Q: What does HSE06 + spin-orbit coupling give for Ta3SnS6 (P6_3/mcm, No. 193)?
A: The ratio of electrical conductivity to relaxation time at 300 K without doping is 130 ×10¹⁸ per Ω m s, the ratio of electrical conductivity to relaxation time at 600 K without doping is 130 ×10¹⁸ per Ω m s and the ratio of electrical conductivity to relaxation time at 900 K without doping is 130 ×10¹⁸ per Ω m s.

Q: What does r2SCAN + spin-orbit coupling give for p-type conduction in β-MoMgO4 (remark: The holes are so heavy that they may hop rather than move in bands, which the calculation assumes)?
A: The S (300 K, doping 1e+18 cm⁻³) is 730 uV/K, the S (300 K, doping 1e+19 cm⁻³) is 532 uV/K, the S (300 K, doping 1e+20 cm⁻³) is 335 uV/K and the S (300 K, doping 1e+21 cm⁻³) is 144 uV/K.

Q: What does r2SCAN + spin-orbit coupling give for Ti3Pd4Sb4 (I-42m) (remark: The undoped crystal's own electrons and holes change the coefficient by 10 μV/K or more up to 10¹⁸ per cm³ at 600 K and up to 10¹⁹ at 900 K, and the second set's often at heavier doping and lower temperature too. Those values hang on the gap, and on giving electrons and holes the same relaxation time)?
A: The intrinsic a-axis conductivity normalised by the relaxation time τ at 600 K is 0.014 ×10¹⁸ per Ω m s, the intrinsic a-axis conductivity normalised by the relaxation time τ at 900 K is 0.26 ×10¹⁸ per Ω m s, the intrinsic c-axis conductivity normalised by the relaxation time τ at 600 K is 0.011 ×10¹⁸ per Ω m s and the intrinsic c-axis conductivity normalised by the relaxation time τ at 900 K is 0.20 ×10¹⁸ per Ω m s.

Task: estimate the r2SCAN meta-GGA result for Au2BaGeS4 (C222_1, No. 20) (at a temperature of 600 K).
Answer: frequency ω at which the normalized cumulative κL of 100 nm grains reaches 50% 32 cm-1 and frequency ω at which the normalized cumulative κL of 100 nm grains reaches 90% 74 cm-1

Q: What does r2SCAN + spin-orbit coupling give for GaZn2AgSe4 (Pm, No. 6) (remark: The undoped crystal's own electrons and holes change the coefficient by 10 μV/K or more up to 10¹⁹ per cm³ at 300 K, up to 10²⁰ at 600 K and up to 10²⁰ at 900 K, and the second set's often at heavier doping and lower temperature too. Those values, of which some even have their sign reversed, hang on the gap, and on giving electrons and holes the same relaxation time. r2SCAN usually makes a gap too narrow. HSE06 gives these bands a gap of 0.53 eV)?
A: The σ/τ (no doping, third principal direction, T = 300 K) is 0.28 ×10¹⁸ per Ω m s, the σ/τ (no doping, third principal direction, T = 600 K) is 1.0 ×10¹⁸ per Ω m s and the σ/τ (no doping, third principal direction, T = 900 K) is 2.0 ×10¹⁸ per Ω m s.

Q: What does r2SCAN+rVV10 give for AgC2N3 (Pnma) (remark: has imaginary modes)?
A: The most negative vibrational frequency of the lattice is -66 cm-1, the max. phonon frequency is 2350 cm-1 and the frequency of the highest longitudinal optical (LO) mode at the Γ point is 2350 cm-1.

Task: estimate the r2SCAN + spin-orbit coupling result for ordered HgTe0.8S0.2 (R3m, No. 160) (remark: The undoped crystal's own electrons and holes change the coefficient by 10 μV/K or more up to 10¹⁹ per cm³ at 300 K, up to 10²⁰ at 600 K and up to 10²⁰ at 900 K, and the second set's often at heavier doping and lower temperature too. Those values, of which some even have their sign reversed, hang on the gap, and on giving electrons and holes the same relaxation time. r2SCAN usually makes a gap too narrow. HSE06 gives these bands no gap).
Answer: ratio of electrical conductivity to relaxation time at 300 K without doping 0.68 ×10¹⁸ per Ω m s, ratio of electrical conductivity to relaxation time at 600 K without doping 2.0 ×10¹⁸ per Ω m s and ratio of electrical conductivity to relaxation time at 900 K without doping 3.8 ×10¹⁸ per Ω m s

Q: What does r2SCAN+rVV10 give for AuRbCsSb (P2_1/m, No. 11) (at a temperature of 300 K)?
A: The lattice thermal conductivity κL in the a direction is 0.46 W/(m K), the κph ∥ b is 0.41 W/(m K) and the lattice thermal conductivity along [001] is 0.50 W/(m K).

Q: What does r2SCAN meta-GGA give for BiCu2O6As (Pnma, No. 62)?
A: The max. phonon frequency is 896 cm-1, the frequency of the highest longitudinal optical (LO) mode at the Γ point is 896 cm-1, the phonon band centre is 349 cm-1, the equivalent Debye temperature for the first phonon frequency moment is 669 K, the widest phononic band gap is 90 cm-1 and the ZPE is 64.9 meV per atom.

Task: estimate the r2SCAN + spin-orbit coupling result for CrY2N4 (P2_1/m, No. 11).
Answer: intrinsic thermopower along the most conductive direction at 900 K 198 uV/K, Seebeck coeff. (intrinsic, 2nd most conductive direction, 900 K) -446 uV/K and zero-doping Seebeck coefficient at 900 K in the third most conductive principal direction -156 uV/K

Task: estimate the r2SCAN meta-GGA result for Ba2TiO6Te (R3, No. 146).
Answer: max. phonon frequency 794 cm-1, frequency of the highest longitudinal optical (LO) mode at the Γ point 794 cm-1, phonon band centre 273 cm-1, equivalent Debye temperature for the first phonon frequency moment 523 K, widest phononic band gap 44 cm-1 and ZPE 50.7 meV per atom

Q: What does r2SCAN + spin-orbit coupling give for electrons in CaMg2(SO4)3 (P63/m)?
A: The S (900 K, doping 1e+18 cm⁻³) is -589 uV/K, the S (900 K, doping 1e+19 cm⁻³) is -391 uV/K, the S (900 K, doping 1e+20 cm⁻³) is -202 uV/K and the S (900 K, doping 1e+21 cm⁻³) is -55 uV/K.